r2SCAN+rVV10 shifted to the HSE06 gap run on C7H5ClN2O2 [P-1] finished: n_∞ = 1.82, ε_∞ = 3.32, refractive index n (λ = 589 nm) = 1.91, optical anisotropy Δn in the long-wavelength limit = 0.570, birefringence (λ = 589 nm) = 0.699, Abbe value = 11
r2SCAN meta-GGA run on tetragonal anhydrous magnesium sulfate (MgSO4) [I-4] finished: average Bader charge of Mg = 1.79 e, average Bader charge of S = 4.16 e, average Bader charge of O = -1.49 e
r2SCAN meta-GGA run on rhombohedral Ti4CrC5 [R-3m] finished: shear modulus G = 182 GPa, modulus of elasticity = 443 GPa, Poisson ratio (ν) = 0.22, D_calc = 5.12 g/cc, inverse volume compressibility = 262 GPa, universal elastic anisotropy index = 0.01
r2SCAN meta-GGA run on tetragonal PuIn [P4/mmm] finished: net spin moment = 0.0 μ_B/atom
r2SCAN meta-GGA run on Sc3Cu3GeSi2 [P-62m] finished: σ_abs/V for a small spherical nanoparticle in water at λ = 400–700 nm = 13 μm²/μm³, σ_abs/V for a small spherical nanoparticle in water at λ = 700–1350 nm = 4.3 μm²/μm³
r2SCAN meta-GGA run on orthorhombic YbAgGa2 [Pnma] finished: bulk elastic modulus = 76 GPa
r2SCAN meta-GGA run on orthorhombic La6AuZn5 [Immm] finished: minimum La–Zn interatomic distance = 3.16 Å, minimum La–Au interatomic distance = 3.24 Å
r2SCAN+U+rVV10 run on triclinic RbAg2MnCl6 [P-1] finished: spacing between the uppermost valence band and the next one of like spin = 0.15 eV
r2SCAN+U+rVV10 run on monoclinic MgFe2Cl8 [C2/m] finished: Fe 3d orbital occupancy per atom = 5.8, occupied Fe 3d band center relative to the valence band maximum = -5.16 eV, Cl 3p orbital occupancy per atom = 5.5, occupied Cl 3p band center relative to the valence band maximum = -1.47 eV
r2SCAN meta-GGA run on rhombohedral Rh3In4 [R-3m] finished: imaginary part of the interband dielectric function at 0.5 eV = 45, imaginary part of the interband dielectric function at 0.75 eV = 26, imaginary part of the interband dielectric function at 1 eV = 15, imaginary part of the interband dielectric function at 1.25 eV = 26, imaginary part of the interband dielectric function at 1.5 eV = 24, imaginary part of the interband dielectric function at 2 eV = 14
r2SCAN meta-GGA run on orthorhombic ordered KLi2As0.5P0.5 [Pmm2] finished: electron effective mass along [010] = 0.25 m_e, conduction-band effective mass along c = 0.31 m_e, electron effective mass along a = 0.45 m_e
r2SCAN meta-GGA run on tetragonal Ba2Pb2Cu2TaO8Cl [P4/mmm] finished: spacing between the uppermost valence band and the next one of like spin = 0.00 eV
r2SCAN+rVV10 run on monoclinic Y6AsTe2Se3 [C2/m] finished: σ_abs/V for a small spherical nanoparticle in water at λ = 400–700 nm = 26 μm²/μm³, σ_abs/V for a small spherical nanoparticle in water at λ = 700–1350 nm = 13 μm²/μm³
r2SCAN meta-GGA run on Ti2RuAl [P4/mmm] finished: real part of the relative permittivity at 633 nm = 7.2, ε_2 at 633 nm = 26
r2SCAN meta-GGA run on VNi6Ge [P4/mmm] finished: avg. Bader vol. (V) = 9.0 Å^3, avg. Bader vol. (Ni) = 11.0 Å^3, avg. Bader vol. (Ge) = 12.7 Å^3
r2SCAN meta-GGA run on monoclinic LaThNi2 [P2_1/m] finished: plasma frequency ω_p = 3.81 eV, root-mean-square Fermi velocity = 4.06 ×10⁵ m/s, bulk resistivity × electron mean free path = 14.7 ×10⁻¹⁶ Ω m², lowest free-carrier plasma energy = 3.38 eV, maximum Drude plasma frequency = 4.44 eV, ρλ along the most favorable axis = 10.9 ×10⁻¹⁶ Ω m²